Computed values

Al₂YLaO₆ [R32, no. 155]; LDA (remark: doubtful: the cell and its end members may not have kept one structure); ΔH_mix relative to LaAlO₃ (R3̄c) and YAlO₃ (R3̄c): 16.91 meV atom⁻¹